r2SCAN run on Ca2PtGe3 [P6/mmm], Si substituting for Ge, 1 in 12 finished: N(E) within ~0.4 eV of EF = 0.246 states/eV per atom
r2SCAN run on trigonal HfZrCSb [No. 164], (11-20) surface, thickness t = 5.1 Å finished: surface energy per unit area = 1.78 J/m^2